Computed values

When W4V3Hf2 [No. 71] is calculated with r²SCAN, the V–neighbour distance averaged over the 14 closest atoms is 2.940 Å.
When Pd3V5Ti [No. 42] is calculated with r²SCAN, the V–neighbour distance averaged over the 14 closest atoms is 2.815 Å.
We ran r²SCAN on Al2Mo2V3Nb [No. 5] and found that its V–neighbour distance averaged over the 14 closest atoms is 2.854 Å and its Nb–neighbour distance averaged over the 14 closest atoms is 2.856 Å.
We ran r²SCAN on RhCoVNb5 [No. 25] and found that its V–neighbour distance averaged over the 14 closest atoms is 2.925 Å.